DFT results

gas-phase reaction SiH3N(C(CH3)(NCH(CH3)2))(CH(CH3)2) → HiPr-amd + SiH2, HiPr-amd: N,N'-diisopropylacetamidine | r²SCAN-D4//PBE0-D3(BJ) (remark: not checked against measurements) | ΔH<sub>rxn</sub> at 298 K 283.4 kJ mol⁻¹
formation of C5H5* and SiCl<sub>2</sub>* from cyclo[CH(SiCl<sub>2</sub>)CHCHCHCH]* on IrSi(011) with Si termination (lattice constants b < a < c) | optB88-vdW//rev-vdW-DF2 (remark: the same calculation in rev-vdW-DF2 missed its lab check) | forward barrier E<sub>a</sub>,fwd, referenced to the adsorbed reactant 1.17 eV